| Formula | Space group | Case | Theory | Remark | Highest zone-center phonon [cm-1] |
|---|---|---|---|---|---|
| GaInCdSe2Te2 | C2 | at 3 GPa | r2SCAN | without LO-TO splitting | 248 |